BEEF-vdW run on Hf2RePt (space group P4/mmm, No. 123) finished: heat of formation = -0.76 eV/atom
DFT (PBEsol) run on Y8C2BiPb3 (space group Amm2, No. 38), biaxially strained by +1.6% in the (001) plane finished: DOS near EF (about ±0.4 eV) = 0.441 states/eV per atom, elastic strain energy = 6.507 meV per atom, mean in-plane normal stress in the tension-positive convention = 2.461 GPa
OFR2 run on TaCu5 (space group P4/mmm, No. 123) finished: DOS near EF (about ±0.2 eV) = 0.492 states/eV per atom
MACE-MPA-0 (machine-learned potential) run on LaLuP2 (space group R-3m, No. 166) finished: minimum optical phonon frequency ω_min at the Γ point (imaginary modes negative) = 97.42 1/cm
WC run on Na2ZnSiSe4 (space group I-42m, No. 121) finished: electron effective mass = 0.19 m₀
RPA@r2SCAN run on Ti2SiAsTe2 (space group P-4m2, No. 115) finished: heat of formation = -0.66 eV/atom
GLLB-SC run on CuAlTe2 (space group I-42d), +3% biaxial strain in the (001) plane finished: electron effective mass = 0.13 m₀
r2SCAN meta-GGA run on Ba2ZnAl (space group Imm2, No. 44) (remark: doubtful: the k-mesh, or the interpolation on it, may be too coarse) finished: d_min(Zn–first shell) = 2.565 Å, distance from Zn to its farthest first-shell neighbor = 2.565 Å
r2SCAN meta-GGA run on HMnOI (space group Pmc2_1, No. 26), ε_biax = -3% in the (010) plane, all other strains zero finished: total magnetic moment per atom = 0.00 μ_B/atom
r2SCAN meta-GGA run on KMn2Cl7 (space group Cmmm) (remark: not the ground state) finished: cell volume per atom = 26.8 Å^3/atom
r2SCAN meta-GGA run on YIn3AlN5 (space group Imm2, No. 44) finished: orientationally averaged effective hole mass (harmonic average) = 0.639 m₀, Hill-averaged shear modulus GH = 49.62 GPa, Hill Young's modulus EH = 133.5 GPa, ν (Hill average) = 0.346, longitudinal sound speed in the polycrystalline material = 5.967 km/s
optB88-vdW+SOC run on CoPt6In (space group P4/mmm, No. 123) (remark: not the ground state) finished: total magnetic moment per atom = 0.35 μ_B/atom